We ran GGA-PBEsol on ordered Cs0.5K0.5GeP [#156] and found that its volume is 26.4 Å³/atom.